Crystal; System; Theory; Remark; BE(Si 2p3/2) relative to E_vac of the surface prior to adsorption (single-line experimental calibration) [eV]; ΔEB(Si 2p3/2) relative to the substrate line [eV]
Si(100)-(2×1) slab with one OH at the same end of every dimer in a row and one H at the opposite end; "surface Si atom (bonded to O and 2 Si, and to O of the adsorbate; 1.5 Å below the adsorbate-free surface's top heavy atom) beside reacted CF3COOH (inserted into a surface Si-Si bond), θ = 0.85 nm⁻²"; PBEsol ΔSCF on r²SCAN+rVV10 geometries; other products may be lower; 105.30; 1.59
α-cristobalite SiO₂ (101) with silanol number αOH = 4.9 nm⁻² (single silanols); "Si atom (in C4H12NO3Si; bonded to N and 2 C, and to O of the surface) of the adsorbed product of the step O-SiMe2(NMe2)* + O3 → O-SiMe2(NMeCH2-OOOH)* (earlier: SiMe2(NMe2)2 binds at O-H and loses NMe2 as HNMe2), θ = 0.61 nm⁻²"; HSE06 ΔSCF on r²SCAN+rVV10 geometries; "its lab check passed, but had no case like this; the product may have lower forms"; 107.18; -1.51